Q: What does r2SCAN give for PdCdK2F6 (No. 225)?
A: The spacing between the uppermost valence band and the next one of like spin is 0.50 eV.

Task: estimate the r2SCAN result for Rb2LiPdF6 (I4/mmm).
Answer: spacing between the uppermost valence band and the next one of like spin 0.98 eV

Task: estimate the r2SCAN result for Ca2Mg2PuN4 (C2/m).
Answer: spacing between the uppermost valence band and the next one of like spin 0.01 eV

Q: What does r²SCAN+U give for Sr2NbMoO6 (Fm-3m)?
A: The spacing between the uppermost valence band and the next one of like spin is 0.48 eV.

Q: What does r²SCAN+U+rVV10 give for MnPbTl2Br6 (No. 148)?
A: The spacing between the uppermost valence band and the next one of like spin is 0.14 eV.

Task: estimate the r²SCAN+U result for Mn2Ra3O8 (No. 166).
Answer: spacing between the uppermost valence band and the next one of like spin 0.06 eV

Task: estimate the r²SCAN+U result for Fe3VP4O16 (No. 6).
Answer: spacing between the uppermost valence band and the next one of like spin 0.14 eV

Q: What does r2SCAN give for BeCuF5 (No. 15)?
A: The spacing between the uppermost valence band and the next one of like spin is 0.01 eV.

Q: What does r²SCAN+U give for perovskite RbMnF3 (Pm-3m)?
A: The spacing between the uppermost valence band and the next one of like spin is 0.00 eV.

Task: estimate the r2SCAN result for PuK2F7 (No. 15).
Answer: spacing between the uppermost valence band and the next one of like spin 0.00 eV and absolute energy difference between the majority- and minority-spin VBMs 0.72 eV

Q: What does r²SCAN+rVV10 give for ScMnKTe3 (No. 63)?
A: The spacing between the uppermost valence band and the next one of like spin is 0.03 eV.

Q: What does r2SCAN give for CuCaO2 (No. 14)?
A: The spacing between the uppermost valence band and the next one of like spin is 0.00 eV.

Task: estimate the r²SCAN+U+rVV10 result for Cs2CaVCl6 (Fm-3m).
Answer: spacing between the uppermost valence band and the next one of like spin 0.00 eV

Q: What does r²SCAN+rVV10 give for NpCs4S4 (No. 121)?
A: The spacing between the uppermost valence band and the next one of like spin is 0.00 eV.

Task: estimate the r2SCAN result for YbBiGeO5 (Pbca).
Answer: spacing between the uppermost valence band and the next one of like spin 0.00 eV

Task: estimate the r²SCAN+U result for Cu3Co(OH)6Cl2 (P21).
Answer: spacing between the uppermost valence band and the next one of like spin 0.02 eV